{"formula": "ZnN2H4S", "sg": "P21", "xc": "LDA", "CBM effective mass [m₀]": 0.62}
{"formula": "AlB5P6", "sg": "Amm2, No. 38", "case": "at 3 gigapascals", "xc": "PBE+D3(BJ)", "volume per atom [Å3/atom]": 15.0}
{"formula": "HfSSe", "sg": "P3m1, No. 156", "case": "uniaxially strained by -4.5% along [0001], zero transverse strain", "xc": "LDA", "strain energy per atom [meV atom⁻¹]": 10.28, "applied uniaxial stress (σ > 0 for tension) [GPa]": -3.287}
{"formula": "ZrTi3O8", "sg": "P-4m2", "case": "+2.4% biaxial strain in the (001) plane, other dimensions held", "xc": "GGA-PBE", "average distance from each atom to its closest neighbor [Å]": 1.998, "minimum distance from Zr to its nearest neighbors [Å]": 2.067, "longest Zr bond length in the first coordination shell [Å]": 2.207}
{"formula": "Ta2Nb4AsP5", "sg": "Cm", "xc": "PET-MAD-S 1.6 (machine-learned potential)", "bulk modulus B_0 [GPa]": 168}
{"formula": "TiTaMo2", "sg": "Fm-3m, No. 225", "xc": "GGA-PBE", "stiffness matrix element C44 [GPa]": 36.19, "isotropically averaged Drude plasma energy [eV]": 7.659, "directionally averaged resistivity–mean free path product [10⁻¹⁶ Ω m²]": 5.053, "Poisson's ratio (Hill)": 0.395, "longitudinal sound speed in the polycrystalline material [km s⁻¹]": 4.939, "aggregate shear-wave velocity V_S [km s⁻¹]": 2.061}
{"formula": "ordered MoS0.75Se0.5Te0.75", "sg": "Pm, No. 6", "case": "under biaxial strain of +2% in the (001) plane", "xc": "PBE+D3(BJ)", "remark": "doubtful", "CBM effective mass [m₀]": 0.61}
{"formula": "In3Al4P3As4", "sg": "R3m, No. 160", "case": "at 4.5 gigapascals", "xc": "PBE+D3(BJ)", "CBM effective mass [m₀]": 0.36}
{"formula": "ordered Cd0.25Zn0.75S0.25Se0.75", "sg": "R3m, No. 160", "case": "-1% [1-100] uniaxial strain", "xc": "LDA", "hole conductivity effective mass (directional harmonic mean) [m₀]": 0.246, "strain energy per atom [meV atom⁻¹]": 0.566, "applied uniaxial stress (σ > 0 for tension) [GPa]": -0.728}
{"formula": "rutile TiO2", "sg": "P42/mnm, No. 136", "case": "+1% [001] uniaxial strain", "xc": "GGA-PBE", "remark": "without LO-TO splitting", "top zone-centre optical mode [cm^-1]": 768, "observed": "unstrained TiO2 (rutile, P42/mnm): highest zone-centre phonon 826 cm⁻¹ (B2g, highest Raman-active mode)"}
{"formula": "rock-salt PbTe", "sg": "Fm-3m, No. 225", "case": "uniaxially strained by +2% along [001], zero transverse strain", "xc": "optB88-vdW", "theoretical minimum direct band gap [eV]": 0.897, "observed": "unstrained PbTe (rocksalt, Fm-3m): smallest direct gap 0.32 eV (300 K, direct)"}
{"formula": "Ta4AlC3", "sg": "P63/mmc", "case": "-2.4% biaxial strain in the (0001) plane", "xc": "r²SCAN", "density of states N(E) averaged over approximately E_F ± 0.4 eV [states/eV per atom]": 0.303, "average in-plane stress (tensile positive) [GPa]": -13.13}
{"formula": "Ti5CN4", "sg": "C2/m, No. 12", "xc": "r²SCAN", "volume per atom [Å3/atom]": 9.6}
{"formula": "hexagonal CdSe", "case": "uniaxially strained by +2% along [0001], zero transverse strain", "xc": "bond-order (force field)", "frequency of the lowest Γ-point optical mode (negative values denote imaginary frequencies) [cm^-1]": 56.70}
{"formula": "ordered InTe0.25Se0.25S0.5", "sg": "R3m, No. 160", "case": "shear strain of +3.38% between the [1-100] and [0001] directions", "xc": "SevenNet-0+D3(BJ) (machine-learned potential)", "strain energy per atom [meV atom⁻¹]": -0.020, "τ [GPa]": 0.131}
{"formula": "ordered In0.25Ga0.75P", "sg": "R3m, No. 160", "xc": "SevenNet-0 (machine-learned potential)", "volume per atom [Å3/atom]": 22.2}